{"compound": "monoclinic PdSeO4", "space_group": "#15", "system": "+1.2% uniaxial deformation along [100]", "method": "PBEsol", "longest O bond length in the first coordination shell [angstrom]": 1.684, "average transverse strain [%]": -0.712}
{"compound": "monoclinic W2SrO6", "space_group": "#12", "system": "under biaxial strain of -1.5% in the (001) plane", "method": "HSE06", "longest O bond length in the first coordination shell [angstrom]": 2.085, "relative change in the (001) interplanar spacing [%]": 1.277}
{"compound": "orthorhombic PdP2O6", "space_group": "#53", "method": "HSE06", "longest O bond length in the first coordination shell [angstrom]": 1.589}
{"compound": "monoclinic Zn2Rb2OSe2", "space_group": "#12", "system": "+2% uniaxial deformation along [100]", "method": "r2SCAN", "longest O bond length in the first coordination shell [angstrom]": 1.901, "average transverse strain [%]": -0.458}